r²SCAN+rVV10 predicts that Al3B2P5 in R3m, rhombohedral has a hole conductivity effective mass (directional harmonic mean) of 0.348 m_0.

PET-OMat-S (machine-learned potential) gives Pd2AgGa2 in P-3m1 a single-crystal elastic constant C44 of 2.67 GPa and a Poisson's ratio (Hill) of 0.446.